r2SCAN+rVV10 gives the ligand transfer O* + SOBr2 → O-SOBr* + Br*, which hands Br to a top Si atom (originally bonded to 4 O) on amorphous SiO2 with 1.4 free OH groups per square nanometre (in-plane supercell area: 1.45 nm2) (remark: one patch of a glass that a learned potential made; the site is in a strained three-membered ring; the surface is metastable, as it has a lower form) a transition-state Bader charge of the reacting Si atom of 3.20 e, a transition-state Bader charge of the reacting O atom of -1.47 e, a transition-state Bader charge of the reacting S atom of 1.66 e and a transition-state Bader charge of the reacting Br atom of -0.31 e.